Simulation summary

When Ag2InS2I [Cmc21] is calculated with r2SCAN+rVV10, the mean atomic volume is 27 Å3/atom.